amorphous Al2O3 with 7.2 OH per nm², H2 adsorbed on a full inhibitor layer of CF3COOH (bound by CF3COOH + OH* → C2O2F3* + H2O; 3.6 per nm²), 1.11 nm² cell
functional: ωB97M-V//r²SCAN+rVV10
remark: r2SCAN+rVV10 missed its lab check on layers' densities and losses; one patch of a glass that a learned potential made; the slab has a lower form
molecular adsorption energy (negative if bound): -0.17 eV

amorphous SiO2 with 4.1 OH per nm², butylamine adsorbed, 1.45 nm² cell
functional: optB88-vdW//r²SCAN+rVV10
remark: not checked against measurements; one patch of a glass that a learned potential made; the slab has a lower form
molecular adsorption energy (negative if bound): -1.50 eV

a-Si3N4 with 4.3 NH2/nm² and 4.3 NH/nm², tetrakis(dimethylamido)hafnium adsorbed on a full inhibitor layer of 2,2,6,6-tetramethyl-3,5-heptanedione (enol) (bound by Hthd + NH2* → C11H19O2* + NH3; 1.7 per nm²), 1.16 nm² surface unit cell
functional: ωB97M-V//r²SCAN+rVV10
remark: not checked against measurements; one patch of a glass that a learned potential made; the slab has a lower form
molecular adsorption energy (negative if bound): -0.79 eV

bare TiN(100), tetrakis(dimethylamido)hafnium adsorbed on a full inhibitor layer of butanethiol (bound by BuSH → C4H9S* + ½ H2; 5.6 per nm²), 1.78 nm² cell
functional: rev-vdW-DF2//r²SCAN+rVV10
remark: not checked against measurements; its electronic state is in doubt; the reference layer relaxed to a lower form
molecular adsorption energy (negative if bound): -0.48 eV

OH- and H-passivated Si(100)-(2×1) with one of each on every dimer and the OH groups lined up on a single side of the row, HfCl4 adsorbed, 1.18 nm² surface unit cell
functional: ωB97M-V//r²SCAN+rVV10
remark: not checked against measurements
molecular adsorption energy (negative if bound): -1.44 eV

bare ruthenium(0001), (2,4-dimethylpentadienyl)(ethylcyclopentadienyl)ruthenium adsorbed on a full inhibitor layer of (dimethylamino)trimethylsilane (bound by SiMe3(NMe2) → SiC5H14N* + ½ H2; 1.9 per nm²), less one molecule per cell,, 1.57 nm² surface unit cell
functional: r²SCAN+rVV10
remark: not checked against measurements
molecular adsorption energy (negative if bound): -1.43 eV

bare tungsten(110), MoCl5 adsorbed on a full inhibitor layer of trimethoxy(phenyl)silane (bound by SiPh(OMe)3 → SiC9H13O3* + ½ H2; 1.3 per nm²), 1.48 nm² surface unit cell
functional: r²SCAN+rVV10
remark: not checked against measurements
molecular adsorption energy (negative if bound): -3.80 eV

bare molybdenum(110), tricarbonyl(trimethylenemethane)ruthenium adsorbed on a full inhibitor layer of (dimethylamino)trimethylsilane (bound by SiMe3(NMe2) → SiC5H14N* + ½ H2; 2.0 per nm²), less one molecule per cell,, 1.54 nm² surface unit cell
functional: r²SCAN+rVV10
remark: not checked against measurements; the adsorbed molecule has taken so much charge that it has all but reacted
molecular adsorption energy (negative if bound): -5.61 eV